{"compound": "interstitial C at the metastable form of the Σ5 (310)[001] symmetric tilt grain boundary in θ-CuAl2", "system": "one solute atom per 0.91 nm²", "method": "r2SCAN", "remark": "not checked against measurements; a lower structure may exist", "Δ(2γ_int) per solute atom in the Rice-Wang model, solute in the as-cleaved position (negative = embrittling) [eV]": 0.16, "change in ideal work of separation per area, solute remaining where cleavage leaves it [J m⁻²]": 0.03, "ΔE_FS, interstitial solute from bulk CuAl2 to the cleaved surface, solute not relocated after cleavage (negative if bound) [eV]": -0.52}
{"compound": "an extra O atom in amorphous WN", "system": "in one cell, at the most stable site, with nearby atoms W 1.98, W 2.07, W 2.14 Å away, without zero-point energy", "method": "PBEsol on rescaled r²SCAN geometries", "remark": "not checked against measurements; the glass itself settled at a site, which makes this unsure; a learned potential made the glass", "E_sol (most stable site, per atom, vs. triplet O2 gas) [eV]": -2.63}
{"compound": "monoclinic (P21/c) ZrO2 with Al on 6.25% of the cation sites and compensating vacancies on 1.56% of the O sites, with the dopants filling adjacent cation planes in turn, normal to the polar phase's b axis", "system": "stress-free, Zr30Al2O63 cell", "method": "LDA", "remark": "not checked against measurements", "minimum pseudocubic lattice parameter [Å]": 5.072, "b_pc (a_pc ≤ b_pc ≤ c_pc) [Å]": 5.142, "longest pseudocubic lattice parameter [Å]": 5.249}
{"compound": "amorphous InGaZnO4 of low density (5.53 g/cm³)", "system": "Ga atom (bonded to 4 O at 1.80 to 1.89 Å), defect-free, quenched sample 7", "method": "HSE06 on r²SCAN geometries", "remark": "such values missed their lab check; a learned potential made the glass", "quadrupole interaction constant C_Q of the ⁷¹Ga nucleus [MHz]": 20.0}
{"compound": "reaction Rh(C2H4)2(Cp)* → Rh(cyclo[CCHCHCHCH])(C2H4)2* + H* on Rh(111)", "method": "optB88-vdW//rev-vdW-DF2", "remark": "this method puts whole depositions too far uphill", "surface reaction energy ΔE, each adsorbate in its own cell [eV]": -1.64}
{"compound": "interstitial O2 in an amorphous In–Ga–Zn oxide with atomic ratio In:Ga:Zn = 2:3:1", "system": "site by a void, relaxed structure for q = 0: triplet O2, r(O–Zn) = 2.21 Å at one end, no O–metal bond at the other", "method": "DD-PBE0", "remark": "a learned potential made the glass; not checked against measurements, and a related check on crystals missed; one site in one model", "effective Hubbard correlation energy U of the defect [eV]": 0.74}
{"compound": "an O vacancy with added H and F near the interface of amorphous SiO2 on amorphous InGaZnO4 (model 2)", "system": "3.2 Å into the amorphous InGaZnO4 from interface 1", "method": "HISS", "remark": "one site in one model; a nearby site is lower; a lower state of another sort isn't counted; a lower structure may be missing; not checked against measurements", "binding energy (positive if bound) relative to a free H atom and a free F atom (charge +2 before and after) [eV]": 8.42, "binding energy (positive if bound) relative to a free H atom and a free F atom (Fermi level at the VBM of amorphous InGaZnO4) [eV]": 8.42, "binding energy (positive if bound) relative to a free H atom and a free F atom (Fermi level at mid-gap of amorphous InGaZnO4) [eV]": 8.42}
{"compound": "the gas-phase ligand exchange NbF5 + AlCl3 → NbClF4 + AlCl2F", "method": "ωB97X-D3(BJ)", "Nb-Cl bond length in the first product (bond formed by the reaction) [Å]": 2.25, "MBO(Nb–Cl) for the new bond in the first product": 1.12, "net atomic charge of Nb in the first product by Hirshfeld partitioning [e]": 1.06, "interatomic distance R(Al-F) of the newly created bond in the second product [Å]": 1.64, "MBO of the newly formed Al–F bond in product 2": 1.15, "charge on the aluminum centre in the second product by Hirshfeld partitioning [e]": 0.64}
{"compound": "amorphous In-Zn oxide (In:Zn = 1:1)", "system": "O atom (neighbours Zn at 1.93 Å (which has 4 O), Zn at 1.99 Å (4 O), In at 2.10 Å (6 O), In at 2.24 Å (6 O)), defect-free, quenched sample 4, 1 eV broadening, energy scale calibrated to ZnO's measured peak", "method": "r²SCAN with a full core hole", "remark": "such values missed their lab check; a learned potential made the glass", "E_onset (O K-edge, σ = 0.25 Mb) [eV]": 531.88, "E_centroid (O K-edge XAS, 528–548 eV) [eV]": 538.70, "X-ray absorption peak energy E_p (O K edge, 1st of 3 peaks) [eV]": 533.2, "O K-edge absorption peak energy (2nd of 3 peaks) [eV]": 534.6, "O K-edge absorption peak energy (3rd of 3 peaks) [eV]": 539.2}
{"compound": "gaseous Fe(C6H6)", "system": "name: (benzene)iron", "method": "B2GP-PLYP-D3(BJ)//ωB97X-D3(BJ)", "remark": "not checked against measurements; a structure keeps a stray imaginary mode", "first adiabatic ionization energy [eV]": 5.35}
{"compound": "the reaction MoI2* → MoI* + I* on Mo/N-terminated β-Mo2N(001)", "method": "harmonic transition-state theory on rev-vdW-DF2", "remark": "this method missed its lab check on barriers; the program warned about an electronic state", "log10(k_f/s⁻¹) at 200 °C": 11.7, "log10(k_f/s⁻¹) at 300 °C": 11.9, "log10(k_f/s⁻¹) at 400 °C": 12.0}
{"compound": "Al2O3(0001) (α phase, clean surface)", "system": "ordered monolayer of the thiol C11H25NS (R-SH → RS* + H*, R = 11-aminoundecyl, H* on a surface anion), grafting density 5.11 molecules/nm², 1 per simulation cell", "method": "optB88-vdW on rev-vdW-DF2 geometries", "remark": "not checked against measurements", "energy change per molecule on reaction of the gas with the uncoated surface (negative if energy is released) [eV]": -2.81}
{"compound": "Ruddlesden-Popper Ca2TiO4", "system": "(001) film at -2% biaxial strain, space group Pbca, the ideal Ruddlesden-Popper cell's axes a ≤ b", "method": "PBEsol on r²SCAN+rVV10 geometries", "remark": "this method missed its lab check", "high-frequency dielectric constant along a": 5.23, "optical dielectric constant along the b axis": 5.23, "electronic (ion-clamped) permittivity along c": 4.89}
{"compound": "2H-MoS2", "space_group": "No. 194", "system": "molybdenum-site beryllium (Be_Mo), under the most favourable growth conditions for the dopant, Δμ_Be = -2.47 eV and Δμ_Mo = -2.97 eV relative to the elemental phases", "method": "r²SCAN+rVV10 with HSE06 band edges", "remark": "the defect may not keep this charge in a larger cell; not checked against measurements", "formation energy in the +2 charge state with the Fermi level at the valence band maximum [eV]": 4.98}
{"compound": "clean (100)-oriented TiN surface", "system": "tricarbonyl(2,3-dimethylbutadiene)ruthenium adsorbed on a full inhibitor layer of acetylacetone (enol) (bound by Hacac → C5H7O2* + ½ H2; 3.4 per nm²), less one molecule per cell,, surface cell area 1.78 nm², p = 10 Pa", "method": "transition-state theory on r²SCAN+rVV10", "remark": "not checked against measurements; its electronic state is in doubt; with estimated vibrations", "log10 of the equilibrium fractional coverage of the molecular (non-dissociated) precursor state at 250 °C, ignoring its reactions": -10.9}
{"compound": "gas-phase CO⁺ formation via e⁻ + FeF(CO)2 → FeF(CO) + CO⁺ + 2e⁻", "method": "PBE0-D3(BJ)//ωB97X-D3(BJ)", "remark": "not checked against measurements; a ground state's spin is unsure", "thermochemical threshold at 0 K [eV]": 14.85}